amorphous Al$_2$O$_3$ with 7.2 OH groups/nm², Hf atom (bonded to 4 O, and to 3 O of the surface) of intact adsorbed Hf(OEt)4, coverage 0.45 per nm²
functional: HSE06 ΔSCF on r2SCAN+rVV10 geometries
remark: not checked against measurements; one small patch, and a learned potential made the glass; the surface is metastable, as it has a lower form; a bond of the surface opens; less sure for a transition metal in a compound
core-level Hf 4f7/2 binding-energy shift (relative to Hf bonded to 4 O in gaseous Hf(OEt)4): -0.35 eV

clean Ru(0001), Hf atom (bonded to H and 8 C, and to 4 Ru of the surface) of intact adsorbed HfCp2Me2, coverage 0.99 per nm²
functional: PBEsol ΔSCF on r2SCAN+rVV10 geometries
remark: not checked against measurements; partly dissociated, with a bond stretched by over 18%; less sure for a transition metal in a compound
core-level Hf 4f7/2 binding-energy shift (relative to Hf bonded to 12 C in gaseous HfCp2Me2, after adding the adsorbate-free surface's work function): -0.41 eV